Computed values

1. Al-doped antipolar orthorhombic Pbca Hf₀.₅Zr₀.₅O₂ with 6.25% Al on the cation sites and 1.56% charge-compensating O vacancies on the O sites, film constrained in plane to the (111) net of the polar phase, biaxially strained by -1%, own lowest-energy orientation, alloy modeled by one Hf₁₅Zr₁₅Al₂O₆₃ SQS: HSE06 on r2SCAN+rVV10 geometries (remark: not checked against measurements) highest occupied electronic level measured from that of the polar Pca2_1 film, with energies lined up at the anions 0.07 eV, E_CBM − E_CBM(polar Pca21 film), aligned at the anions 0.05 eV
2. monoclinic (P21/c) Hf0.5Zr0.5O2 with Ce on 6.25% of the cation sites, clamped to the polar phase's (001) plane at -3% biaxial strain, in its own lowest orientation, one quasi-random Hf15Zr15Ce2O64 cell: HSE06 on r2SCAN+rVV10 geometries (remark: not checked against measurements) highest occupied electronic level measured from that of the polar Pca2_1 film, with energies lined up at the anions -0.12 eV, E_CBM − E_CBM(polar Pca21 film), aligned at the anions 0.07 eV
3. monoclinic P21/c Hf₀.₅Zr₀.₅O₂ with 6.25% cation-site Gd doping and 1.56% of O sites vacant for charge compensation, film constrained in plane to the (001) net of the polar phase, biaxially strained by 0%, own lowest-energy orientation, alloy modeled by one Hf₁₅Zr₁₅Gd₂O₆₃ SQS: HSE06 on r2SCAN+rVV10 geometries (remark: not checked against measurements; 4f levels left out) highest occupied electronic level measured from that of the polar Pca2_1 film, with energies lined up at the anions -0.06 eV, E_CBM − E_CBM(polar Pca21 film), aligned at the anions 0.43 eV
4. t-HfO₂:Ba (P42/nmc) with 3.12% Ba on the cation sublattice and 1.56% charge-compensating V_O on the O sublattice, film constrained in plane to the (111) net of the polar phase, biaxially strained by +3%, own lowest-energy orientation, alloy modeled by one Hf₃₁BaO₆₃ SQS: HSE06 on r2SCAN+rVV10 geometries (remark: not checked against measurements; the tetragonal cell is distorted, and is tetragonal only on average) highest occupied electronic level measured from that of the polar Pca2_1 film, with energies lined up at the anions 0.00 eV, E_CBM − E_CBM(polar Pca21 film), aligned at the anions 0.18 eV